Al7 Ga1 N8 (#8), Ca_Al, alloy with ordered site occupancy, 2a crystallographic site with 4 adjacent nitrogen atoms, 1.90 Å away on average by DFT (r2SCAN) -> Ca–N nearest-neighbour bond length for charge 0 2.19 Å, displacement of Ca from the lattice site in charge state 0 0.14 Å, Ca–N nearest-neighbour bond length for charge -1 2.21 Å, displacement of Ca from the lattice site in charge state -1 0.04 Å